Calculated properties

interstitial B inside the layer of free-standing monolayer InSe
functional: rev-vdW-DF2
remark: the same atoms are lower as another defect; not checked against measurements
charge-neutral formation energy, α-B reference: 3.68 eV

substitutional Ni–S vacancy complex, with Ni at the Mo site, in freestanding monolayer 2H-MoS2
functional: HSE
remark: a hybrid suits the metal reservoir poorly; a lower bound, as the guest's own compounds aren't counted; not checked against measurements
formation energy in charge state 0, Mo-rich conditions, with Ni in equilibrium with fcc Ni: 4.26 eV
formation energy in charge state 0, S-rich conditions, with Ni in equilibrium with fcc Ni: 2.80 eV

isolated Y adatom on an unsupported 1T-PtSe2 monolayer
functional: HSE
remark: depends on the cell's size; the same atoms are lower as another defect; a hybrid suits the metal reservoir poorly; not checked against measurements
neutral-defect formation energy with μ_Y from hcp Y: -0.63 eV

As_Se defect in a free-standing GaSe monolayer
functional: r2SCAN+rVV10
remark: a lower bound, as the guest's own compounds aren't counted; not checked against measurements
E_f(q = 0), Ga-rich, μ_As = μ(solid As): 0.54 eV
E_f(q = 0), Se-rich, μ_As = μ(solid As): 1.80 eV